{"formula": "Sn₃Au₄MgSr₂", "sg": "No. 115", "xc": "DFT (r2SCAN)", "computed band gap with SOC [eV]": 0.00}
{"formula": "Ir₃CrNa₄S₈", "sg": "No. 166", "xc": "DFT (r2SCAN)", "computed band gap with SOC [eV]": 1.19}
{"formula": "Pt₁₄PdRu", "sg": "No. 123", "xc": "DFT (r2SCAN)", "computed band gap with SOC [eV]": 0.00}
{"formula": "CuPtTi", "sg": "No. 63", "xc": "DFT (r2SCAN)", "computed band gap with SOC [eV]": 0.00}
{"formula": "Ir₂TaTi₅", "sg": "No. 115", "xc": "DFT (r2SCAN)", "computed band gap with SOC [eV]": 0.00}
{"formula": "Hf4GeSe5", "sg": "C2/m", "xc": "DFT (r2SCAN)", "computed band gap with SOC [eV]": 0.00}
{"formula": "Sn₄Ag₃Sr₂Ge", "sg": "No. 115", "xc": "DFT (r2SCAN)", "computed band gap with SOC [eV]": 0.00}
{"formula": "Au₂PdMg₅", "sg": "No. 55", "xc": "DFT (r2SCAN)", "computed band gap with SOC [eV]": 0.00}
{"formula": "PtPdRhSb", "sg": "No. 129", "xc": "hybrid DFT (HSE06)", "computed band gap with SOC [eV]": 0.00}
{"formula": "Sn₄Rh₃", "sg": "No. 12", "xc": "DFT (r2SCAN)", "computed band gap with SOC [eV]": 0.00}
{"formula": "Bi₂AgTi₆", "sg": "No. 189", "xc": "DFT (r2SCAN)", "computed band gap with SOC [eV]": 0.00}
{"formula": "Rh₂PtTe₂", "sg": "No. 72", "xc": "DFT (r2SCAN)", "computed band gap with SOC [eV]": 0.00}
{"formula": "Rb4La3YS8", "sg": "R-3m", "xc": "hybrid DFT (HSE06)", "computed band gap with SOC [eV]": 3.32}
{"formula": "MoTaTe₄", "sg": "No. 31", "xc": "hybrid DFT (HSE06)", "computed band gap with SOC [eV]": 0.00}
{"formula": "ScZrAuIn", "sg": "P4mm", "xc": "DFT (r2SCAN)", "computed band gap with SOC [eV]": 0.00}
{"formula": "HfCuKTeSe₂", "sg": "No. 11", "xc": "r2SCAN+rVV10", "computed band gap with SOC [eV]": 0.00}